SrCu4Ga4 (I4/m), (100) surface, 8.3 Å film
functional: r2SCAN
mean distance to the nearest neighbour: 2.477 Å
distance between the film's outermost nuclei: 7.470 Å
shortest distance between two atoms: 2.370 Å

La2AgF8 (C2/m, No. 12), (0 1 0) surface, 16.9 Å thick film
functional: r2SCAN
mean distance to the nearest neighbour: 2.221 Å
distance between the film's outermost nuclei: 16.86 Å
shortest distance between two atoms: 2.057 Å

Fe4Al3, (001) surface slab, thickness ≈ 10 Å, indexed as {100} in the underlying cubic cell, Si substituted for the outermost Al
functional: PBEsol
mean distance to the nearest neighbour: 2.412 Å
height between the outermost atoms: 7.731 Å
distance from a replaced site to the nearest atom of the rest of the film: 2.368 Å

Co2Pt5Ni3 (C2/m, No. 12), (1 0 0) surface, 16.3 Å thick film
functional: PBEsol
mean distance to the nearest neighbour: 2.559 Å
distance between the film's outermost nuclei: 15.20 Å
shortest distance between two atoms: 2.447 Å

full-Heusler MgPd2Sb, (1 1 0) surface, 4.6 Å thick film
functional: r2SCAN
mean distance to the nearest neighbour: 2.686 Å
distance between the film's outermost nuclei: 2.475 Å
shortest distance between two atoms: 2.684 Å

MgAu8Ga2 (C2/m, No. 12), (1 1 0) surface, 7.7 Å thick film
functional: PBEsol
mean distance to the nearest neighbour: 2.592 Å
distance between the film's outermost nuclei: 6.957 Å
shortest distance between two atoms: 2.519 Å

Hf2Nb2C3 (C2/m, No. 12), (0 0 1) surface, 5.3 Å thick film
functional: r2SCAN
mean distance to the nearest neighbour: 2.154 Å
distance between the film's outermost nuclei: 3.595 Å
shortest distance between two atoms: 2.066 Å

TiPdNiAl (F-43m, No. 216), (1 1 0) surface, 12.8 Å thick film
functional: r2SCAN
mean distance to the nearest neighbour: 2.544 Å
distance between the film's outermost nuclei: 10.75 Å
shortest distance between two atoms: 2.418 Å

GeSiC (Cm, No. 8), (0 1 0) surface, 8.3 Å thick film
functional: r2SCAN
remark: doubtful: the cell may not be fully relaxed
mean distance to the nearest neighbour: 1.783 Å
distance between the film's outermost nuclei: 6.898 Å
shortest distance between two atoms: 1.391 Å

NaPSe3 (P-1, No. 2), (1 0 0) surface, 5.9 Å thick film
functional: r2SCAN
mean distance to the nearest neighbour: 2.326 Å
distance between the film's outermost nuclei: 4.019 Å
shortest distance between two atoms: 2.121 Å

Y3Ni2Si2 (Immm, No. 71), (1 0 0) surface, 6.0 Å thick film
functional: r2SCAN
mean distance to the nearest neighbour: 2.521 Å
distance between the film's outermost nuclei: 3.976 Å
shortest distance between two atoms: 2.232 Å

AgGa3Al (P63mc, No. 186), (10-10) surface, 5.1 Å thick film
functional: PBEsol
mean distance to the nearest neighbour: 2.640 Å
distance between the film's outermost nuclei: 5.861 Å
shortest distance between two atoms: 2.550 Å

PtAg8 (I4/mmm, No. 139), (0 0 1) surface, 8.0 Å thick film
functional: r2SCAN
mean distance to the nearest neighbour: 2.813 Å
distance between the film's outermost nuclei: 6.199 Å
shortest distance between two atoms: 2.799 Å

Ba2CoB2O6 (C2/m, No. 12), (1 0 0) surface, 12.5 Å thick film
functional: HSE06
remark: not the ground state
mean distance to the nearest neighbour: 1.687 Å
distance between the film's outermost nuclei: 12.22 Å
shortest distance between two atoms: 1.345 Å

Sc4PtAu2Zn (R-3m, No. 166), (11-20) surface, 4.7 Å thick film
functional: r2SCAN
mean distance to the nearest neighbour: 2.698 Å
distance between the film's outermost nuclei: 2.609 Å
shortest distance between two atoms: 2.639 Å

TaCo (Cmcm, No. 63), (1 1 0) surface, 12.7 Å thick film
functional: r2SCAN
mean distance to the nearest neighbour: 2.495 Å
distance between the film's outermost nuclei: 11.27 Å
shortest distance between two atoms: 2.375 Å

CsInBr3 (P-1), (010) surface, 15.0 Å film
functional: HSE06
mean distance to the nearest neighbour: 2.794 Å
distance between the film's outermost nuclei: 13.04 Å
shortest distance between two atoms: 2.553 Å

RuCoNiAl, (100) surface slab, thickness ~7 Å, Pt replacing the outermost Al atoms
functional: PBEsol
mean distance to the nearest neighbour: 2.483 Å
height between the outermost atoms: 5.537 Å
distance from a replaced site to the nearest atom of the rest of the film: 2.554 Å

SrMgAg5, (100) film, about 7 Å thick, with Cu for the outermost Ag
functional: PBEsol
mean distance to the nearest neighbour: 2.629 Å
height between the outermost atoms: 5.513 Å
distance from a replaced site to the nearest atom of the rest of the film: 2.525 Å

Y6Ru5Ag (Immm, No. 71), (0 0 1) surface, 21.5 Å thick film
functional: r2SCAN
mean distance to the nearest neighbour: 2.897 Å
distance between the film's outermost nuclei: 19.48 Å
shortest distance between two atoms: 2.796 Å

SrMg2Rh (R3m), (11-20) surface, 9.2 Å film
functional: r2SCAN
mean distance to the nearest neighbour: 2.721 Å
distance between the film's outermost nuclei: 7.131 Å
shortest distance between two atoms: 2.535 Å

RhPt3 (I4/mmm), (100) surface, 7.8 Å film
functional: r2SCAN
mean distance to the nearest neighbour: 2.704 Å
distance between the film's outermost nuclei: 5.789 Å
shortest distance between two atoms: 2.690 Å

Zr2Ta2Rh (I4/mmm, No. 139), (1 1 0) surface, 4.7 Å thick film
functional: r2SCAN
mean distance to the nearest neighbour: 2.608 Å
distance between the film's outermost nuclei: 2.398 Å
shortest distance between two atoms: 2.553 Å

La2CrAl3 (P63/mmc, No. 194), (10-10) surface, 9.9 Å thick film
functional: r2SCAN
mean distance to the nearest neighbour: 2.928 Å
distance between the film's outermost nuclei: 8.556 Å
shortest distance between two atoms: 2.743 Å

BaMg2Si2 (I4/mmm, No. 139), (1 0 0) surface, 9.2 Å thick film
functional: r2SCAN
mean distance to the nearest neighbour: 2.720 Å
distance between the film's outermost nuclei: 7.010 Å
shortest distance between two atoms: 2.383 Å

Sc3Sb2S (P-3m1, No. 164), (11-20) surface, 3.9 Å thick film
functional: r2SCAN
mean distance to the nearest neighbour: 2.635 Å
distance between the film's outermost nuclei: 2.807 Å
shortest distance between two atoms: 2.471 Å

Rb2GeClBr3 (Immm, No. 71), (1 0 0) surface, 5.2 Å thick film
functional: HSE06
mean distance to the nearest neighbour: 2.848 Å
distance between the film's outermost nuclei: 2.976 Å
shortest distance between two atoms: 2.380 Å

WC-type ZrSe, (11-20) surface, 10.6 Å thick film
functional: r2SCAN
mean distance to the nearest neighbour: 2.713 Å
distance between the film's outermost nuclei: 9.414 Å
shortest distance between two atoms: 2.674 Å

ordered Hf0.75Ti0.25P (P3m1, No. 156), (11-20) surface, 9.0 Å thick film
functional: r2SCAN
mean distance to the nearest neighbour: 2.470 Å
distance between the film's outermost nuclei: 7.697 Å
shortest distance between two atoms: 2.330 Å

CdSn2Te3 (I4/mmm, No. 139), (1 0 0) surface, 8.8 Å thick film
functional: r2SCAN
mean distance to the nearest neighbour: 2.918 Å
distance between the film's outermost nuclei: 7.914 Å
shortest distance between two atoms: 2.826 Å

Ca3Zn2As4 (C2/m, No. 12), (0 1 0) surface, 8.2 Å thick film
functional: r2SCAN
mean distance to the nearest neighbour: 2.586 Å
distance between the film's outermost nuclei: 6.568 Å
shortest distance between two atoms: 2.383 Å

TlCl (Fm-3m, No. 225), (0 0 1) surface, 15.8 Å thick film
functional: HSE06
mean distance to the nearest neighbour: 3.124 Å
distance between the film's outermost nuclei: 12.96 Å
shortest distance between two atoms: 3.083 Å